O vacancy with 2 neighboring O replaced by 2 N, near the a-Al₂O₃/a-InGaZnO₄ interface, 0.2 Å into the amorphous InGaZnO4 from interface 1 by TASK (remark: one site in one model; a metastable level in HSE06; involves a charge at which two N have bonded as N2 or its anion; the defect moves or rebonds away from this site; includes a wider rearrangement of the stack; an unsure charge correction; the same calculation in HSE06 missed its lab check) → +3/+2 trap level above the valence band edge of amorphous InGaZnO₄ 2.25 eV, +2/+1 trap level above the valence band edge of amorphous InGaZnO₄ 2.40 eV